First-principles data

| Compound | Symmetry | Theory | Remark | ΔH_mix from the Ia-3 end members Si and Ge [meV per atom] |
|---|---|---|---|---|
| ordered Si₀.₅Ge₀.₅ | Iba2 | vdW-DF3-opt1 | doubtful: it includes the strain energy of another functional's geometry | 14.51 |